First-principles data

- As1 Y1 Zr1 [P4/nmm], (100) surface plane, thickness t = 8.1 Å: DFT-r2SCAN theoretical bandgap energy 0.00 eV
- Ni2 Se1 Te1 Y7 [Imm2]: HISS theoretical bandgap energy 0.00 eV
- B1 Pt1 [I4/mmm]: HISS+SOC theoretical bandgap energy 0.00 eV
- Al1 Au4 Mg1 Zn2 [R-3m], (10-10) surface plane, thickness t = 6.5 Å: DFT-HSE06 theoretical bandgap energy 0.00 eV